{"formula": "YBiO4", "sg": "C2/c, No. 15", "xc": "GGA-PBEsol", "bulk modulus [GPa]": 136}
{"formula": "CuAgP2Se2", "sg": "Pmc2_1, No. 26", "xc": "PET-OMat-S (machine-learned potential)", "bulk modulus [GPa]": 57}
{"formula": "Ta4Nb4HfTiC10", "sg": "P2/m, No. 10", "xc": "MACE-MPA-0 (machine-learned potential)", "bulk modulus [GPa]": 336}
{"formula": "CaTi2In3Ga", "sg": "Fmm2, No. 42", "xc": "GGA-PBEsol", "bulk modulus [GPa]": 79}
{"formula": "Al3Ga3N5P", "sg": "P1, No. 1", "xc": "PET-OMat-S+D3(BJ) (machine-learned potential)", "bulk modulus [GPa]": 156}
{"formula": "V3Te", "sg": "Pm-3n, No. 223", "xc": "GGA-PBEsol", "bulk modulus [GPa]": 195}
{"formula": "Ti3Co2Cu", "sg": "P4/mmm, No. 123", "xc": "GGA-PBEsol", "bulk modulus [GPa]": 173}
{"formula": "Hf2CrIr", "sg": "P4/mmm", "xc": "HSE", "bulk modulus [GPa]": 163}
{"formula": "NbVIr6", "sg": "P-6m2, No. 187", "xc": "r²SCAN", "bulk modulus [GPa]": 341}
{"formula": "Ta2VW3", "sg": "P4/mmm, No. 123", "xc": "GGA-PBEsol", "bulk modulus [GPa]": 261}
{"formula": "CuAgAl2Te4", "sg": "I-4, No. 82", "xc": "BEEF-vdW", "bulk modulus [GPa]": 43}
{"formula": "Pd8Ga2Ge", "sg": "Immm, No. 71", "xc": "PET-OMAD-S (machine-learned potential)", "bulk modulus [GPa]": 164}
{"formula": "Pd2Sn4Sb", "sg": "R-3m, No. 166", "xc": "SevenNet-0 (machine-learned potential)", "bulk modulus [GPa]": 56}
{"formula": "B4P2AsSb", "sg": "R3m, No. 160", "xc": "GGA-PBEsol", "bulk modulus [GPa]": 140}
{"formula": "BaPt4In6", "sg": "I-42m, No. 121", "xc": "PET-MAD-S 1.6 (machine-learned potential)", "bulk modulus [GPa]": 93}
{"formula": "MoNi2", "sg": "P6/mmm, No. 191", "xc": "EAM (force field)", "bulk modulus [GPa]": 130}
{"formula": "Y3PS2", "sg": "P-3m1, No. 164", "xc": "PET-OMat-S (machine-learned potential)", "bulk modulus [GPa]": 88}
{"formula": "Sc4PtNi2Au", "sg": "R-3m", "xc": "GGA-PBEsol", "bulk modulus [GPa]": 127}
{"formula": "Nb3MoAl4", "sg": "I4mm", "xc": "GGA-PBEsol", "bulk modulus [GPa]": 145}
{"formula": "Ti3Mo2Co", "sg": "P4/mmm, No. 123", "xc": "GGA-PBEsol", "bulk modulus [GPa]": 184}
{"formula": "MgCaO2", "sg": "Pmmn, No. 59", "xc": "PET-OMAD-S+D3(BJ) (machine-learned potential)", "bulk modulus [GPa]": 138}
{"formula": "Zr2Nb3TaGe4", "sg": "Pm, No. 6", "xc": "SevenNet-l3i5 (machine-learned potential)", "bulk modulus [GPa]": 151}
{"formula": "Ag4Cd2SiGeS8", "sg": "Pm, No. 6", "xc": "PET-OMAD-S+D3(BJ) (machine-learned potential)", "bulk modulus [GPa]": 67}
{"formula": "TiCu8", "sg": "I4/mmm", "xc": "EAM (force field)", "bulk modulus [GPa]": 85}
{"formula": "CrCo2", "sg": "Cmcm", "xc": "r²SCAN", "bulk modulus [GPa]": 292}
{"formula": "FeCo5Al4", "sg": "P4/mmm, No. 123", "xc": "r²SCAN", "bulk modulus [GPa]": 161}
{"formula": "MnNi3Ga2", "sg": "P-3m1", "xc": "GGA-PBEsol", "bulk modulus [GPa]": 177}
{"formula": "Hf3TiTe8", "sg": "R-3m", "xc": "rev-vdW-DF2", "bulk modulus [GPa]": 29}
{"formula": "Ag2Zn2AlGaSe6", "sg": "P1, No. 1", "xc": "r²SCAN", "bulk modulus [GPa]": 60}
{"formula": "HfTiZr6Pd4", "sg": "I4mm, No. 107", "xc": "r²SCAN", "bulk modulus [GPa]": 133}
{"formula": "LaAuSi", "sg": "P-6m2, No. 187", "xc": "GGA-PBEsol", "bulk modulus [GPa]": 96}
{"formula": "BaPbHgO2Br2", "sg": "Cm, No. 8", "xc": "MACE-MPA-0+D3(BJ) (machine-learned potential)", "bulk modulus [GPa]": 35}